{"compound": "TaAs", "space_group": "I41md", "system": "free-standing 0.59 nm thick (001) film, 4 atomic layers, unlike faces with the top one Ta-terminated, with 8.4 N atoms/nm² adsorbed in an ordered layer on the top face", "method": "PBEsol on rescaled r²SCAN geometries", "remark": "not checked against measurements", "adsorption energy per N atom (against ½ N2, negative if bound, without zero-point energy) [eV]": -1.54}